| Compound | Symmetry | System | Theory | Remark | Result |
|---|---|---|---|---|---|
| CrOSe | C2/m | - | r2SCAN meta-GGA | without LO-TO splitting | ω_max(Γ) 572 cm⁻¹ |
| AlV2Nb | #225 | at 600 K | r2SCAN meta-GGA | - | cutoff frequency for 50% of the phonon heat transport in 100 nm grains 165 cm⁻¹; cutoff frequency for 90% of the phonon heat transport in 100 nm grains 241 cm⁻¹ |
| Ba3Lu4O9 | R3 | - | r2SCAN meta-GGA | signs depend on the cell's orientation | piezoelectric constant e11 -0.26 C/m2; piezoelectric constant e14 0.11 C/m2; piezoelectric constant e15 0.04 C/m2; piezoelectric constant e22 0.00 C/m2; piezoelectric constant e31 0.20 C/m2; piezoelectric constant e33 0.57 C/m2 |
| NbGe2 | #180 | - | r2SCAN meta-GGA | - | sum of the elastic compliance constants s11 and s12 at 0 K 3.06 1/TPa; S13 at 0 K -0.57 1/TPa; S33 at 0 K 2.78 1/TPa |
| Hf3Cu4Si2 | P-62m | - | r2SCAN meta-GGA | - | plasma frequency 2.5 eV; rms Fermi velocity √⟨v_F²⟩ 0.31 ×10⁶ m/s; electronic density of states N(EF) for both spin directions 0.37 per eV per atom; λ 0.27; transport electron-phonon coupling constant 0.29; phonon energy at which the cumulative transport electron-phonon coupling reaches half its total 16 meV |
| orthorhombic perovskite TiBaO3 | - | n-type carriers | r2SCAN+SOC | - | thermoelectric power at 900 K and a carrier density of 1e+18 cm⁻³ -770 μV/K; thermoelectric power at 900 K and a carrier density of 1e+19 cm⁻³ -573 μV/K; thermoelectric power at 900 K and a carrier density of 1e+20 cm⁻³ -379 μV/K; thermoelectric power at 900 K and a carrier density of 1e+21 cm⁻³ -207 μV/K |
| Co2AgF6 | #2 | - | r2SCAN+U | - | square root of the per-axis mean-square displacement (MSD) of Ag at 0 K 0.039 Å; square root of the per-axis mean-square displacement (MSD) of Co at 0 K 0.044 Å; square root of the per-axis mean-square displacement (MSD) of F at 0 K 0.066 Å |
| InMg2AgSe4 | #121 | p-type carriers | HSE06+SOC | - | max. power factor/τ (Seebeck magnitude ≥ 100 μV/K, T = 300 K) 10 ×10¹⁰ W/(m K² s) |